DFT results

We ran HSE06 on rhombohedral TiSn3S5Se3 (No. 160) (on the lattice of ZrSn3S5Se3) and found that its mean distance to the nearest neighbour is 2.545 Å and its mean distance from the Ti site to its 6 nearest neighbours is 2.553 Å.
We ran PBEsol+DMFT on layered LiNbO2 (+1.6% biaxial strain in the (11-20) plane) and found that its largest lasting moment of a d shell in the paramagnet is 0.000 μB and its largest instantaneous moment of a d shell is 1.512 μB.
We ran HSE06+BSE on tetragonal HfZrO4 (No. 119) (+0.75% biaxial strain in the (001) plane) and found that its binding energy of the lowest direct exciton is 0.579 eV, its energy of the lowest bright exciton is 5.280 eV and its refractive index at 589 nm with excitons is 2.116.
When monoclinic BiSbSeTe2 (No. 10) (+0.75% uniaxial strain along [010]) is calculated with LDA, the energy relative to the unstrained cell is 0.294 meV/atom and the uniaxial stress, positive in tension is 0.428 GPa.